First-principles data

anatase TiO₂ (I41/amd) with Hf at 3.12% of the Ti positions and a dopant density of 9.1 × 10²⁰ /cm³, periodic array of neutral dopants, at the undoped r2SCAN lattice, site symmetry -42m | r2SCAN (remark: not checked against measurements) | interatomic distance from Hf averaged over its first nearest neighbors (1NN) 2.035 Å | shortest Hf nearest-neighbor distance 2.011 Å | longest bond length around Hf 2.084 Å | off-centre displacement of hafnium 0.00 Å | average nearest-neighbor distance of the replaced atom in the undoped crystal 1.951 Å